Computed values

We ran B2GP-PLYP-D3(BJ)//ωB97X-D3(BJ) on the GaH(PH3)⁺ + H + 2e⁻ channel in electron ionization of gaseous GaH2(PH3) (remark: not checked against measurements) and found that its 0 K thermochemical limit for the reaction is 9.09 eV.
When [RuO(HO2)2(O2)(H2O)] in aqueous solution (trigonal bipyramidal, triplet, ligand bound by 3 O, protonated at O ×2; ligand, in any protonation state: peroxide) is calculated with ωB97M-V/SMD//B3LYP-D4 with no outer waters (remark: a ligand is largely a radical, so the oxidation state is only formal), the IAO net charge q(Ru) is 1.60 e, the mean IAO partial charge per coordinated HO2 is -0.35 e, the sum of IAO partial charges over the atoms of the O2 ligand is -0.56 e, the IAO charge on the water ligand is 0.16 e, the partial charge of the oxo oxygen in the intrinsic atomic orbital basis is -0.49 e and the maximum hydrogen IAO charge is 0.436 e.